Computed values

1. hafnium vanadium selenide HfV2Se6 (C2/m): r2SCAN+rVV10 DOS within ~0.2 eV of EF 0.383 states/eV per atom, spin polarisation near the Fermi level 71.72 %, largest local magnetic moment (spin contribution) 1.395 μ_B
2. Ru7IrNi2 (P3m1): optB86b-vdW DOS within ~0.2 eV of EF 0.966 states/eV per atom
3. bismuth ruthenium iron oxide Bi2RuFeO6 (P4/mmm), at 10 GPa: LDA DOS within ~0.2 eV of EF 0.547 states/eV per atom, spin polarisation near the Fermi level -33.10 %, largest local magnetic moment (spin contribution) 3.117 μ_B
4. 1T-PdSe2, started as C2/m: LDA DOS within ~0.2 eV of EF 0.419 states/eV per atom, average band velocity magnitude at EF 5.571 10⁵ m/s
5. platinum silver nickel silicide Pt2AgNiSi4 (Pm), +3% biaxial strain in the (001) plane: r2SCAN DOS within ~0.2 eV of EF 0.304 states/eV per atom, energy difference ΔE with respect to the unstrained lattice 14.79 meV per atom, average in-plane stress (tensile positive) 5.045 GPa
6. hcp Sn (P63/mmc): AM05 DOS within ~0.2 eV of EF 0.507 states/eV per atom, total-energy difference E − E_I4/mmm 3.61 meV per atom
7. Hf4SnBN4 (I4/m): revTPSS DOS within ~0.2 eV of EF 0.275 states/eV per atom
8. ordered Zr0.5Ti0.5PdSi2 (Pm), +1.5% biaxial strain in the (001) plane: PBEsol DOS within ~0.2 eV of EF 0.405 states/eV per atom, energy difference ΔE with respect to the unstrained lattice 3.681 meV per atom, average in-plane stress (tensile positive) 2.643 GPa